DFT results

r2SCAN gives TiNbFe₂ (P4/mmm) an unscreened free-carrier plasma energy ħω_p of 5.09 eV, a lowest volume plasmon energy E_p of 15.76 eV, a total solar absorptance of an opaque surface of 42 %, a fraction of daylight transmitted by a 10-nm-thick film of 21 %, a width of the hyperbolic frequency range of 0.00 eV and a mean interband ε″ (800–2500 nm) of 31.

r2SCAN predicts that SrCuAgAs₂ (P4/nmm) has an unscreened free-carrier plasma energy ħω_p of 4.50 eV, a minimum unscreened plasma energy over polarizations of 1.50 eV, a lowest volume plasmon energy E_p of 1.93 eV, an above-plasmon transparency window width of 0.00 eV, a total solar absorptance of an opaque surface of 48 % and a fraction of daylight transmitted by a 10-nm-thick film of 42 %.

r2SCAN+rVV10 predicts that CaHf₄Se₈ (R3̄m) has an unscreened free-carrier plasma energy ħω_p of 3.18 eV, a minimum unscreened plasma energy over polarizations of 1.38 eV, a lowest volume plasmon energy E_p of 1.34 eV, an above-plasmon transparency window width of 0.66 eV, a total solar absorptance of an opaque surface of 65 % and a fraction of daylight transmitted by a 10-nm-thick film of 53 %.

r2SCAN+rVV10 predicts that Ba6Ag2Zn (Fmmm) has an unscreened free-carrier plasma energy ħω_p of 3.03 eV, a minimum unscreened plasma energy over polarizations of 2.84 eV, a lowest volume plasmon energy E_p of 7.74 eV, a plasmonic quality factor −ε_1/ε_2 at 633 nm of 0.68, a total solar absorptance of an opaque surface of 45 % and a fraction of daylight transmitted by a 10-nm-thick film of 51 %.

r2SCAN+rVV10 gives HgGeSe (C2/m) an unscreened free-carrier plasma energy ħω_p of 1.73 eV, a minimum unscreened plasma energy over polarizations of 1.06 eV, a lowest volume plasmon energy E_p of 14.31 eV, an interband transition threshold of 0.50 eV, a total solar absorptance of an opaque surface of 58 % and a fraction of daylight transmitted by a 10-nm-thick film of 33 %.

r2SCAN predicts that Y₃Pt₃Zn (Cmcm) has an unscreened free-carrier plasma energy ħω_p of 3.38 eV, a minimum unscreened plasma energy over polarizations of 2.18 eV, a lowest volume plasmon energy E_p of 12.75 eV, a plasmonic quality factor −ε_1/ε_2 at 633 nm of 0.49, a total solar absorptance of an opaque surface of 40 % and a fraction of daylight transmitted by a 10-nm-thick film of 36 %.

r2SCAN gives ZrTi2O (Cmmm) an unscreened free-carrier plasma energy ħω_p of 3.64 eV, a minimum unscreened plasma energy over polarizations of 3.29 eV, a lowest volume plasmon energy E_p of 8.37 eV, a plasmonic quality factor −ε_1/ε_2 at 633 nm of 0.01, a total solar absorptance of an opaque surface of 43 % and a fraction of daylight transmitted by a 10-nm-thick film of 19 %.

r2SCAN predicts that La₈Cu₂Zn (C2/m) has an unscreened free-carrier plasma energy ħω_p of 2.79 eV, a minimum unscreened plasma energy over polarizations of 2.62 eV, a lowest volume plasmon energy E_p of 10.71 eV, a plasmonic quality factor −ε_1/ε_2 at 633 nm of 0.54, a total solar absorptance of an opaque surface of 32 % and a fraction of daylight transmitted by a 10-nm-thick film of 21 %.

r2SCAN gives Co₃Ir (I4/mmm) an unscreened free-carrier plasma energy ħω_p of 6.50 eV, a minimum unscreened plasma energy over polarizations of 6.30 eV, a lowest volume plasmon energy E_p of 21.62 eV, a plasmonic quality factor −ε_1/ε_2 at 633 nm of 0.27, a total solar absorptance of an opaque surface of 32 % and a fraction of daylight transmitted by a 10-nm-thick film of 17 %.

r2SCAN predicts that TaCoIr2 (P4/mmm) has an unscreened free-carrier plasma energy ħω_p of 4.16 eV, a minimum unscreened plasma energy over polarizations of 3.94 eV, a lowest volume plasmon energy E_p of 15.69 eV, a total solar absorptance of an opaque surface of 42 %, a fraction of daylight transmitted by a 10-nm-thick film of 14 % and a width of the hyperbolic frequency range of 0.00 eV.

r2SCAN predicts that Sr2InGe (P21/m) has an unscreened free-carrier plasma energy ħω_p of 2.03 eV, a minimum unscreened plasma energy over polarizations of 1.11 eV, a lowest volume plasmon energy E_p of 11.23 eV, a total solar absorptance of an opaque surface of 57 %, a fraction of daylight transmitted by a 10-nm-thick film of 28 % and a width of the hyperbolic frequency range of 0.26 eV.

r2SCAN gives K₄IrH₆ (Im3̄m) an unscreened free-carrier plasma energy ħω_p of 2.07 eV, a lowest volume plasmon energy E_p of 1.44 eV, an interband transition threshold of 0.31 eV, an above-plasmon transparency window width of 2.56 eV, a total solar absorptance of an opaque surface of 79 % and a fraction of daylight transmitted by a 10-nm-thick film of 97 %.

r2SCAN gives Zr₂RuSi₂ (C2/m) an unscreened free-carrier plasma energy ħω_p of 2.64 eV, a minimum unscreened plasma energy over polarizations of 2.27 eV, a lowest volume plasmon energy E_p of 18.70 eV, a total solar absorptance of an opaque surface of 48 %, a fraction of daylight transmitted by a 10-nm-thick film of 23 % and a width of the hyperbolic frequency range of 0.00 eV.

r2SCAN+rVV10 gives Bi₂SbAs₃ (Pmmn) an unscreened free-carrier plasma energy ħω_p of 2.88 eV, a minimum unscreened plasma energy over polarizations of 2.00 eV, a lowest volume plasmon energy E_p of 16.27 eV, a plasmonic quality factor −ε_1/ε_2 at 633 nm of 2.1, a total solar absorptance of an opaque surface of 12 % and a fraction of daylight transmitted by a 10-nm-thick film of 12 %.

r2SCAN+rVV10 predicts that Sr₂Ca₄Sb₃F₂ (I4/mmm) has an unscreened free-carrier plasma energy ħω_p of 1.82 eV, a minimum unscreened plasma energy over polarizations of 0.73 eV, a lowest volume plasmon energy E_p of 0.83 eV, an above-plasmon transparency window width of 0.00 eV, a total solar absorptance of an opaque surface of 74 % and a fraction of daylight transmitted by a 10-nm-thick film of 71 %.

r2SCAN gives Mg₄IrPtSn₂ (P6̄m2) an unscreened free-carrier plasma energy ħω_p of 4.48 eV, a minimum unscreened plasma energy over polarizations of 1.05 eV, a lowest volume plasmon energy E_p of 14.36 eV, a total solar absorptance of an opaque surface of 48 %, a fraction of daylight transmitted by a 10-nm-thick film of 32 % and a width of the hyperbolic frequency range of 0.49 eV.

r2SCAN gives La₄Al₃O₁₀ (I4/mmm) an unscreened free-carrier plasma energy ħω_p of 1.59 eV, a minimum unscreened plasma energy over polarizations of 0.38 eV, a lowest volume plasmon energy E_p of 0.71 eV, an interband transition threshold of 0.78 eV, an above-plasmon transparency window width of 0.08 eV and a total solar absorptance of an opaque surface of 84 %.

r2SCAN predicts that Y₅NS₄ (I4/mmm) has an unscreened free-carrier plasma energy ħω_p of 5.08 eV, a minimum unscreened plasma energy over polarizations of 3.80 eV, a lowest volume plasmon energy E_p of 2.68 eV, an above-plasmon transparency window width of 0.20 eV, a plasmonic quality factor −ε_1/ε_2 at 633 nm of 1.6 and a total solar absorptance of an opaque surface of 35 %.

r2SCAN gives Fe₄ZnGaC₂ (P6̄m2) an unscreened free-carrier plasma energy ħω_p of 2.33 eV, a minimum unscreened plasma energy over polarizations of 0.70 eV, a lowest volume plasmon energy E_p of 13.44 eV, a total solar absorptance of an opaque surface of 47 %, a fraction of daylight transmitted by a 10-nm-thick film of 19 % and a width of the hyperbolic frequency range of 0.07 eV.

r2SCAN+rVV10 gives Ba₈Bi₄O₃ (I4/mmm) an unscreened free-carrier plasma energy ħω_p of 1.86 eV, a minimum unscreened plasma energy over polarizations of 0.77 eV, a lowest volume plasmon energy E_p of 1.20 eV, an above-plasmon transparency window width of 0.67 eV, a total solar absorptance of an opaque surface of 72 % and a fraction of daylight transmitted by a 10-nm-thick film of 65 %.

r2SCAN predicts that TaMnPt2 (P4/mmm) has an unscreened free-carrier plasma energy ħω_p of 4.23 eV, a minimum unscreened plasma energy over polarizations of 4.01 eV, a lowest volume plasmon energy E_p of 14.10 eV, a total solar absorptance of an opaque surface of 43 %, a fraction of daylight transmitted by a 10-nm-thick film of 14 % and a width of the hyperbolic frequency range of 0.00 eV.

r2SCAN predicts that Y₂Pd₄ZnGa₃ (P4̄m2) has an unscreened free-carrier plasma energy ħω_p of 4.78 eV, a minimum unscreened plasma energy over polarizations of 3.90 eV, a lowest volume plasmon energy E_p of 13.29 eV, a plasmonic quality factor −ε_1/ε_2 at 633 nm of 1.0, a total solar absorptance of an opaque surface of 32 % and a fraction of daylight transmitted by a 10-nm-thick film of 43 %.

r2SCAN predicts that YTiRh₂ (P4/mmm) has an unscreened free-carrier plasma energy ħω_p of 4.31 eV, a minimum unscreened plasma energy over polarizations of 4.12 eV, a lowest volume plasmon energy E_p of 11.18 eV, a total solar absorptance of an opaque surface of 44 %, a fraction of daylight transmitted by a 10-nm-thick film of 24 % and a width of the hyperbolic frequency range of 0.00 eV.

r2SCAN gives Ba2PdPtGa6 (R-3m) an unscreened free-carrier plasma energy ħω_p of 2.42 eV, a lowest volume plasmon energy E_p of 11.93 eV, a plasmonic quality factor −ε_1/ε_2 at 633 nm of 0.06, a total solar absorptance of an opaque surface of 40 %, a fraction of daylight transmitted by a 10-nm-thick film of 19 % and a width of the hyperbolic frequency range of 0.00 eV.

r2SCAN gives HfGe (P6₃/mmc) an unscreened free-carrier plasma energy ħω_p of 2.81 eV, a minimum unscreened plasma energy over polarizations of 2.56 eV, a lowest volume plasmon energy E_p of 17.12 eV, a total solar absorptance of an opaque surface of 49 %, a fraction of daylight transmitted by a 10-nm-thick film of 27 % and a width of the hyperbolic frequency range of 0.00 eV.

r2SCAN+rVV10 gives GeNb₂Se₆ (C2/m) an unscreened free-carrier plasma energy ħω_p of 3.02 eV, a minimum unscreened plasma energy over polarizations of 0.59 eV, a lowest volume plasmon energy E_p of 7.72 eV, a total solar absorptance of an opaque surface of 58 %, a fraction of daylight transmitted by a 10-nm-thick film of 39 % and a width of the hyperbolic frequency range of 0.49 eV.

r2SCAN gives PdAg₈Au₃ (P2/m) an unscreened free-carrier plasma energy ħω_p of 7.26 eV, a minimum unscreened plasma energy over polarizations of 6.85 eV, a plasmonic quality factor −ε_1/ε_2 at 633 nm of 2.2, a total solar absorptance of an opaque surface of 19 %, a fraction of daylight transmitted by a 10-nm-thick film of 48 % and a width of the hyperbolic frequency range of 0.00 eV.

r2SCAN+rVV10 predicts that Sr4InS5 (I4) has an unscreened free-carrier plasma energy ħω_p of 1.53 eV, a minimum unscreened plasma energy over polarizations of 0.22 eV, a lowest volume plasmon energy E_p of 1.08 eV, an interband transition threshold of 2.10 eV, an above-plasmon transparency window width of 1.02 eV and a total solar absorptance of an opaque surface of 79 %.

r2SCAN predicts that Sr₂Pt₂Zn (C2/c) has an unscreened free-carrier plasma energy ħω_p of 3.03 eV, a minimum unscreened plasma energy over polarizations of 2.52 eV, a lowest volume plasmon energy E_p of 9.44 eV, a plasmonic quality factor −ε_1/ε_2 at 633 nm of 0.03, a total solar absorptance of an opaque surface of 47 % and a fraction of daylight transmitted by a 10-nm-thick film of 35 %.

r2SCAN gives IrPd₂Ga₈ (C2/m) an unscreened free-carrier plasma energy ħω_p of 4.90 eV, a minimum unscreened plasma energy over polarizations of 4.01 eV, a lowest volume plasmon energy E_p of 15.10 eV, a plasmonic quality factor −ε_1/ε_2 at 633 nm of 0.27, a total solar absorptance of an opaque surface of 36 % and a fraction of daylight transmitted by a 10-nm-thick film of 22 %.

r2SCAN+rVV10 gives SiSe₂F₅ (C2/m) an unscreened free-carrier plasma energy ħω_p of 1.70 eV, a minimum unscreened plasma energy over polarizations of 0.06 eV, a lowest volume plasmon energy E_p of 1.33 eV, an interband transition threshold of 3.75 eV, an above-plasmon transparency window width of 2.42 eV and a total solar absorptance of an opaque surface of 84 %.

r2SCAN predicts that TaNbFe2 (Fm-3m) has an unscreened free-carrier plasma energy ħω_p of 5.33 eV, a lowest volume plasmon energy E_p of 20.78 eV, a total solar absorptance of an opaque surface of 41 %, a fraction of daylight transmitted by a 10-nm-thick film of 19 % and a mean interband ε″ (800–2500 nm) of 31.